{"formula": "MgIrCu2", "sg": "P4/mmm", "case": "neutral O interstitial, 32-atom cell", "xc": "r2SCAN meta-GGA", "largest displacement of a host atom [Å]": 0.244}
{"formula": "Ba3Au4", "sg": "Immm", "xc": "DFT (PBEsol)", "mean atomic volume [Å³/atom]": 30.2}
{"formula": "La2Ir2Al2Ga", "sg": "C2/m", "xc": "r2SCAN meta-GGA", "mass density [g/cm3]": 8.939, "average nearest-neighbor distance ⟨dNN⟩ [Å]": 2.688, "unit-cell parameter a [Å]": 10.75, "unit-cell edge length b [Å]": 4.170, "unit-cell parameter c [Å]": 7.359, "lattice angle β of the conventional cell [degrees]": 117.7}
{"formula": "LaGa2Al2", "sg": "I4/mmm", "case": "Sr substituting for La, 1 in 9", "xc": "DFT (PBEsol)", "substitution energy [eV]": 0.67}